Compound  Symmetry  Case  Method  Remark  Result
Cu3AsS4  P-43m  Li substituting for Cu, 1 in 12  HSE03  -  density of states within about 0.4 eV of the Fermi energy 0.182 states/eV per atom
YPtPdIn  P$\bar{3}$m1  neutral V$_{Pt}$ defect, 32-atom simulation cell  r²SCAN  -  mean outward relaxation of the nearest neighbours around the defect -0.005 Å; greatest distance moved by any host atom 0.085 Å
Ag$_{3}$ZnIn$_{3}$  P6$_{3}$/mmc  -  r²SCAN  -  E$_{f}$ 0.02 eV/atom
Bi2Si3O9  P63/m  Cr substituting for Bi, 1 in 4  BLYP+U  -  total magnetic moment per cell 3 μB; maximum atom-resolved spin moment 2.861 μB
Co$_{5}$NiAl$_{6}$(100)  P2/m  6.0 Å slab  PBEsol  -  vacuum work function 4.91 eV
Sc$_{5}$FeZn$_{4}$(110)  P4/mmm  4.6 Å slab  HSE06  -  vacuum work function 3.36 eV
Heusler NbNi$_{2}$Sn  -  -  r2SCAN+rVV10  -  density of states within about 0.4 eV of the Fermi energy 0.609 states/eV per atom
VPd$_{6}$Cu$_{5}$(010)  Cmmm  5.8 Å slab  optPBE-vdW  doubtful: it includes the strain energy of another functional's geometry  specific surface energy 1.53 J m⁻²